Simulation summary

When the band of the Si-O stretch of OH bonded to Si (mixed with the bend of OH bonded to Si; motion of the slab's own bonds; the lower in wavenumber of 2 such; 2 modes per cell) at the reacting site after the step O-H* + HfCp2Me2 → O-Hf(C5H5)2Me* + CH4 on SiO<sub>2</sub>(101) (α-cristobalite, 4.9 single silanols/nm²) (1.6 nm² cell) is calculated with rev-vdW-DF2 (remark: such values missed their lab check in r2SCAN+rVV10; the product may have lower forms), the intensity-weighted average harmonic wavenumber is 874 1/cm.